Simulation summary

Formula & Symmetry & Functional & Directionally averaged hole effective mass (harmonic mean) [mₑ] & Maximum zone-centre phonon frequency ω$_{max}$ of the modelled cell [cm⁻¹] & RhPCl$_{2}$–RhPI$_{2}$ mixing energy (P3m1 endmembers as reference) [meV per atom] \\
\hline
monoclinic Rh$_{3}$P$_{3}$I$_{4}$Cl$_{2}$ & Cm, no. 8 & r2SCAN+D3(BJ) & 0.774 & 546.1 & -3.560 \\